1. amorphous Si3N4 with 4.3 NH2 and 4.3 NH per nm², reaction N-H* + Hf(OiPr)4 → N-Hf(OiPr)3* + iPrOH (Hf(OiPr)4 = tetraisopropoxohafnium) at a full inhibitor layer of acetic acid (bound by AcOH + NH2* → C2H3O2* + NH3; 4.3 per nm²), 1.16 nm² cell: r2SCAN+rVV10 (remark: not checked against measurements; its edge-sharing tetrahedra may be unusually reactive; one patch of a glass that a learned potential made; the slab has a lower form) transition-state level, with the zero of energy at the separated reactants 0.48 eV, inhibitor-induced shift in transition-state energy (inhibited minus uninhibited surface, each at its best site) 1.67 eV, reaction energy from the separated reactants to the adsorbed products 0.08 eV, ΔE, separated reactants → separated products 0.16 eV